DFT results

crystal, symmetry, functional, remark, result
PdPtZn2, P4/mmm, r2SCAN, the crystal is unstable, energy to release solid Zn 0.97 eV per Zn atom
RhPdZn2, Fm-3m, r2SCAN, -, energy to release solid Zn 1.00 eV per Zn atom; mass of zinc liberated in step 1 relative to initial sample mass 28.8 %